hydroxylated α-cristobalite SiO2(101) (single silanols, 4.9 OH/nm²), reaction O-SiH3* + Me2NNH2 → O-SiH2(NHNMe2)* + H2 (co-reactant's ligand exchange; following O-H* + SiH3(NiPr2) → O-SiH3* + HNiPr2; the grafted Si is bonded to one O of the surface), 1.63 nm² supercell by transition-state theory on r2SCAN+rVV10 (remark: this method missed its lab check on barriers) -> base-10 logarithm of the forward reaction rate (s⁻¹ per vacant site) for the gaseous reactant at 1 Torr and 100 °C -6.9, base-10 logarithm of the forward reaction rate (s⁻¹ per vacant site) for the gaseous reactant at 1 Torr and 200 °C -5.7, base-10 logarithm of the forward reaction rate (s⁻¹ per vacant site) for the gaseous reactant at 1 Torr and 300 °C -4.8, base-10 logarithm of the forward reaction rate (s⁻¹ per vacant site) for the gaseous reactant at 1 Torr and 400 °C -4.2, log10(k_f/s⁻¹) at 100 °C starting from the adsorbed pre-reaction complex -6.4, log10(k_f/s⁻¹) at 200 °C starting from the adsorbed pre-reaction complex -2.7